Simulation summary

PBE gives Heusler Co2FeGe (remark: doubtful) a density of states N(E) averaged over approximately EF ± 0.2 eV of 0.725 states/eV per atom and a spin polarisation near the Fermi level of -47.19 %. vdW-DF2 predicts that Fe2PtPd3Ni2 in Amm2, No. 38 has a density of states N(E) averaged over approximately EF ± 0.2 eV of 0.843 states/eV per atom, a spin polarisation near the Fermi level of -64.30 % and a highest spin moment of any atom of 3.213 Bohr magnetons. LDA gives VPtTe4 in P2/m (+1.5% uniaxial strain along [001], other dimensions held) a density of states N(E) averaged over approximately EF ± 0.2 eV of 0.660 states/eV per atom, a spin polarisation near the Fermi level of 53.83 % and a highest spin moment of any atom of 1.633 Bohr magnetons. LDA gives RbYAl8 in C2/m (+1.5% biaxial strain in the (010) plane, other dimensions held) (remark: doubtful) a density of states N(E) averaged over approximately EF ± 0.2 eV of 0.287 states/eV per atom. PBE gives a sheet of Pb3GeSSe7 a density of states N(E) averaged over approximately EF ± 0.2 eV of 0.300 states/eV per atom. rev-vdW-DF2 gives AuAlH4 in Cmmm, No. 65 a density of states N(E) averaged over approximately EF ± 0.2 eV of 0.015 states/eV per atom. PBEsol predicts that a nanosheet of CuSnO2 (strained +2.25% along both in-plane axes) (remark: doubtful: the average over energy may be far from the value at the Fermi level itself, and can even change the other way) has a density of states N(E) averaged over approximately EF ± 0.2 eV of 0.378 states/eV per atom. PBE+D3(BJ) predicts that TaMoSe4 in P-6m2, No. 187 has a density of states N(E) averaged over approximately EF ± 0.2 eV of 0.438 states/eV per atom. PBE predicts that a nanosheet of TiSnSe4 (strained +1.5% along both in-plane axes) (remark: doubtful) has a density of states N(E) averaged over approximately EF ± 0.2 eV of 0.236 states/eV per atom. PBE predicts that Fe5Co3Pt2 in R-3m, No. 166 has a density of states N(E) averaged over approximately EF ± 0.2 eV of 1.171 states/eV per atom, a spin polarisation near the Fermi level of -74.44 % and a highest spin moment of any atom of 2.908 Bohr magnetons. TPSS gives SrNb2C2 in P2/m, No. 10 a density of states N(E) averaged over approximately EF ± 0.2 eV of 0.529 states/eV per atom. PBE predicts that ordered Hf0.6Ti0.4N in R-3m, No. 166 ((0001) biaxial strain, ε∥ = -2.4%, ε⊥ = 0) has a density of states N(E) averaged over approximately EF ± 0.2 eV of 0.378 states/eV per atom and a mean biaxial stress (tension positive) of -16.29 GPa.